Calculated properties

Task: estimate the HSE06 on r²SCAN geometries result for a Ga atom (bonded to 4 O; 3.64 Å from the defect) at an O vacancy (charge 0; the missing O was bonded to 1 In, 1 Ga and 2 Zn; nearest metals Zn at 1.7 Å, In at 1.7 Å, Zn at 1.8 Å, Ga at 2.4 Å and Ga at 3.6 Å) in amorphous InGaZnO_x (In/Ga/Zn molar ratio 1/4/1) (remark: such values missed their lab check; a learned potential made the glass).
Answer: quadrupole coupling C_Q of ⁷¹Ga 11.5 MHz

Task: estimate the DFT-r2SCAN result for a Ga atom (bonded to 5 O; 2.77 Å from the defect) at an O vacancy with one H 4.1 Å away (charge +1; as H on metal; the missing O was bonded to 3 Ga; the metals nearest to the vacant site are Ga at 2.2 Å, Ga at 2.6 Å, Ga at 2.9 Å, Ga at 3.1 Å and Ga at 3.1 Å) in a-In-Ga-O (cation ratio In:Ga = 1:5) (remark: such values missed their lab check; a learned potential made the glass; the sign means little, as η is near 1).
Answer: quadrupole coupling C_Q of ⁷¹Ga -15.2 MHz and field-gradient asymmetry η 0.96